[DFT (PBEsol)] pyrite-type PdN2 (space group Pa-3), arsenic incorporated on the palladium sublattice, 1 in 16: computed gap between the highest occupied and lowest unoccupied levels = 0.000 eV
[mTASK] CdHg3SeTe3 (space group Amm2): computed gap between the highest occupied and lowest unoccupied levels = 0.122 eV